DFT results

LaY4P5 (Immm), (001) surface, 10.0 Å film; EV93; mean density of states in a window of roughly ±0.2 eV centred on EF 0.218 states/eV per atom
Ir2GdSi2(100) surface (I4/mmm), 8.1 Å thick; v2-sregTM (remark: not the ground state); mean density of states in a window of roughly ±0.2 eV centred on EF 0.606 states/eV per atom; spin polarisation in the vicinity of the Fermi level -1.11 %; largest local magnetic moment (spin contribution) 6.822 μ_B
VWPd4 (P4/mmm), (110) surface, 3.9 Å film; PBEsol (remark: doubtful); mean density of states in a window of roughly ±0.2 eV centred on EF 1.007 states/eV per atom
AlZn7(100) surface (I4/mmm), 9.7 Å thick; HSE06; mean density of states in a window of roughly ±0.2 eV centred on EF 0.306 states/eV per atom
GaPtTi(11-20) surface (P63/mmc), 6.5 Å thick; LDA; mean density of states in a window of roughly ±0.2 eV centred on EF 1.018 states/eV per atom
NbBSe (R-3m), freestanding sheet, 2-layer-thick film; LDA; mean density of states in a window of roughly ±0.2 eV centred on EF 0.245 states/eV per atom
CuAu2Ta(110) surface (P4mm), 8.1 Å thick; PBEsol; mean density of states in a window of roughly ±0.2 eV centred on EF 0.697 states/eV per atom
Ni2Co (P-3m1); r²SCAN-L; mean density of states in a window of roughly ±0.2 eV centred on EF 1.112 states/eV per atom; average electron speed at the Fermi level 3.250 10⁵ m/s; spin polarisation in the vicinity of the Fermi level -73.73 %; largest local magnetic moment (spin contribution) 1.743 μ_B